Calculated properties

Compound & Space group & Case & Theory & Remark & Formation enthalpy [eV] \\
\hline
NbO6Sr2Ta & P4/mmm & neutral Ta-site vacancy, relative to the pure elements, supercell of 40 atoms & TM & doubtful: it includes the strain energy of another functional's geometry & 1.46 \\
Fe2Pd6Au & Fmmm & neutral Pd vacancy (next to 2 Au, 2 Fe and 8 Pd), 27-atom cell, from the pure elements & PBEsol & - & 1.54 \\
AsIn6N5 & Cm & neutral H interstitial, relative to the pure elements, supercell of 36 atoms & PBEsol & - & 0.10 \\
C4TaTi3 & Cmmm & neutral C-site vacancy (next to 1 Ta and 5 Ti), relative to the pure elements, supercell of 48 atoms & HSE06 & doubtful: it includes the strain energy of another functional's geometry & 0.84 \\
SrCa2YSe4 & P2/m & neutral Y vacancy, 32-atom cell, from the pure elements & rSCAN & doubtful: it includes the strain energy of another functional's geometry & 1.11 \\
K2P3 & Fddd & neutral K-site vacancy (10-fold site), K-rich limit, 40-atom supercell & PET-OMat-S (machine-learned potential) & - & 1.37 \\
BaIn3Pt & P4/nmm & neutral Pt-site vacancy, relative to the pure elements, supercell of 30 atoms & HSE06 & doubtful: it includes the strain energy of another functional's geometry & 1.94 \\
Ba3Ca8Sr3 & P-1 & neutral Ba-site vacancy (next to 2 Ba, 6 Ca and 4 Sr), relative to the pure elements, supercell of 28 atoms & PBEsol & - & 1.00 \\
S4Se2TiZr2 & Cm & neutral antisite Se on the S sublattice (site 3 of 4), relative to the pure elements, supercell of 36 atoms & SevenNet-l3i5 (machine-learned potential) & doubtful: it includes the strain energy of another functional's geometry & 0.34 \\
Ca9In4N & P-1 & neutral N self-interstitial, relative to the pure elements, supercell of 28 atoms & PET-OMAD-S (machine-learned potential) & - & -1.85 \\
Mg2Se3TeZn2 & Cm & neutral Te-site vacancy, relative to the pure elements, supercell of 32 atoms & LDA & doubtful: it includes the strain energy of another functional's geometry & 3.34 \\
AlInN6Sc4 & P2/m & neutral O interstitial, relative to the pure elements, supercell of 24 atoms & SevenNet-l3i5 (machine-learned potential) & - & 0.47 \\
BiGaO3 & Pnma & neutral Ga-on-Bi antisite, 40-atom cell, from the pure elements & PBEsol & - & -0.42 \\
KGdS2 & R-3m & neutral Gd vacancy, 28-atom cell, from the pure elements & HSE06 & doubtful: it includes the strain energy of another functional's geometry & 11.11 \\
YScGe2 & Pmc21 & neutral Ge vacancy (next to 2 Ge, 4 Sc and 3 Y), 32-atom cell, from the pure elements & HSE06 & doubtful: it includes the strain energy of another functional's geometry & 2.29 \\
Ga2RaSe6Si & P1 & neutral Se self-interstitial, relative to the pure elements, supercell of 30 atoms & HSE06 & - & 1.57 \\